DFT-PBEsol run on Fe5Ni4Si3 (Imm2), Imm2 order with 67% unlike pairs finished: DOS within ~0.4 eV of E_F = 0.872 states/eV per atom, spin polarization near E_F = -44.98 %, maximum local spin moment = 2.580 μ_B
rVV10 run on monoclinic VZrS3Se (Pm, no. 6) finished: lowest q = 0 optical phonon frequency ν_opt (minus sign if imaginary) = 79.45 1/cm
DFT-PBEsol run on TiNiAl6 (C2/m), C2/m order with 83% unlike pairs finished: ΔH_f = -0.27 eV per atom
MACE-MPA-0 (machine-learned potential) run on monoclinic WMoV4Ti2C4 (Cm, no. 8) finished: bulk modulus B = 235 GPa
PET-OMat-S (machine-learned potential) run on hexagonal SnInCu2Ni2 (P-6m2, no. 187) (remark: without LO-TO splitting) finished: maximum zone-center phonon frequency (no LO-TO splitting) = 219 1/cm
DFT (LDA) run on C10Br8N2 (P21/c) finished: ΔH_f = 0.36 eV per atom
rev-vdW-DF2 run on Zr2Se3Te (C2/m), +1% uniaxial strain along [010] finished: mean atomic volume = 26.7 Å³ per atom
PET-OMAD-S (machine-learned potential) run on monoclinic AgYTe2 (C2/m, no. 12) (remark: without LO-TO splitting) finished: maximum zone-center phonon frequency (no LO-TO splitting) = 173 1/cm
DFT (r2SCAN) run on orthorhombic ZnPb2CdO4 (Imm2, no. 44) (remark: doubtful) finished: orientationally averaged effective hole mass (harmonic average) = 1.337 m_0
DFT (r2SCAN) run on triclinic ScPS2Se2 (P1, no. 1) (remark: doubtful) finished: average ε_∞ = 6.422, isotropically averaged refractive index n(λ → ∞) = 2.534
DFT (r2SCAN) run on rhombohedral Al7As4Sb3 (R3, no. 146), uniaxially strained by +2.4% along [0001] finished: m_e* = 0.33 m_0
PET-OMat-S (machine-learned potential) run on orthorhombic TiZrRb4Sb4 (I222, no. 23) finished: ΔH_f = -0.46 eV per atom
MACE-MPA-0 (machine-learned potential) run on monoclinic Fe4B3 (C2/c, no. 15) finished: lowest q = 0 optical phonon frequency ν_opt (minus sign if imaginary) = 131.6 1/cm
hybrid DFT (HSE06) run on triclinic AlInAg2SSe3 (P1, no. 1) finished: mean atomic volume = 25.5 Å³ per atom
PET-OMat-S (machine-learned potential) run on Pb2SnZnSe4 (Pm) finished: lowest q = 0 optical phonon frequency ν_opt (minus sign if imaginary) = 18.48 1/cm
hybrid DFT (HSE06) run on tetragonal SrCu2GeS4 (I-42m, no. 121) finished: ρ = 4.181 g/cm^3, mean nearest-neighbour distance = 2.353 Å, unit-cell parameter a = 6.307 Å, lattice parameter c = 8.298 Å, ⟨d⟩ from the Sr site to its 4 NNs = 2.980 Å [expt.: SrCu2GeS4 (trigonal): density = 4 g/cm³ (directly measured density)]